Calculated properties

LDA on r²SCAN+rVV10 geometries predicts that a free-standing (101) film of 6 cation layers cut from polar orthorhombic (Pca21) ZrO2 (polar axis c, with 1 × (F⁻ added on the positive face and O replaced by F on the negative face) per 37 Å² cell) (remark: not checked against measurements) has a surface energy (mean of both faces, relative to the crystal and free HF and H2O at 0 K) of 1.16 J/m2, an energy relative to the bulk monoclinic (P21/c) phase and free HF and H2O at 0 K of 486.5 meV per cation, an energy of the crystal that it was cut from relative to the bulk monoclinic (P21/c) phase of 40.1 meV per cation, an energy change from the bare film (per pair of charges put on the faces, taking up HF and giving off H2O, negative if favorable) of -3.534 eV and a vacuum level at the polarization's positive face minus that at its negative face of -0.73 eV.

PBEsol on r²SCAN+rVV10 geometries predicts that a T-phase (P42/nmc) HfO2 (101) film with 6 layers of metal ions and vacuum on both sides (indices in the a, b, c = 3.6, 3.6, 5.2 Å setting, adsorbate-free) (remark: not checked against measurements) has a surface energy (mean of both faces) of 1.24 J/m2, an energy relative to the bulk monoclinic (P21/c) phase of 423.6 meV per cation, an energy of the crystal that it was cut from relative to the bulk monoclinic (P21/c) phase of 134.8 meV per cation and a magnitude of the difference between its faces' vacuum levels of 0.00 eV.

RPBE//rev-vdW-DF2 predicts that the (111) surface of ruthenium monoaluminide [#221] (outer planes as cut: Ru/Al/Ru/Al at depths of 0.0/0.9/1.7/2.6 Å) (remark: not checked against measurements) has a surface energy (at mid-range chemical potentials) of 3.01 J/m2.

LDA on r²SCAN+rVV10 geometries gives a freestanding Hf0.5Zr0.5O2 membrane with (-101) faces and 8 cation layers, derived from the monoclinic P21/c polymorph (alternating Hf and Zr planes, 4 H2O adsorbed per 35 Å² cell on each surface) (remark: the same calculation in r2SCAN+rVV10 missed its lab check) a surface energy (mean of both faces, relative to the crystal and free H2O at 0 K) of -1.17 J/m2 and an energy change from the bare film (per H2O taken up, negative if favorable) of -1.500 eV.

r²SCAN+rVV10 gives a freestanding (110)-oriented film of rocksalt MgO (Fm-3m, 10 cation layers thick) (1 adsorbed NH3 per face in a 2×2 cell (50 Å²)) (remark: not checked against measurements) a surface energy (mean of both faces, relative to the crystal and free NH3 at 0 K) of 2.05 J/m2 and an energy relative to the bulk rock salt (Fm-3m) phase and free NH3 at 0 K of 317.8 meV per cation.

LDA on rescaled PBEsol geometries gives the (11 -1 1) facet of iridium [#225] (miscut from (100), without reconstruction) (remark: not checked against measurements) a surface energy of 3.51 J/m2.

PBEsol predicts that the (335) surface of nickel disilicide (unreconstructed fluorite lattice, miscut from (111), terraces capped by a whole Si-Ni-Si triple layer, third most favourable edge in PBEsol with chemical potentials halfway between their limits, 4-coordinate Ni as the most undercoordinated atom, 1 Si atom missing per repeat compared with the bulk and terraces) (remark: not checked against measurements) has a surface energy (chemical potentials midway between the pure elements' limits) of 1.54 J/m2.

r²SCAN+rVV10//rev-vdW-DF2 predicts that the (211) surface of tantalum trialuminide [#139] (outer planes as cut: Ta/Al/Al/Al at depths of 0.0/0.4/0.8/1.3 Å, axes: 3.8 × 3.8 × 8.6 Å) (remark: not checked against measurements) has a surface energy (at mid-range chemical potentials) of 3.00 J/m2.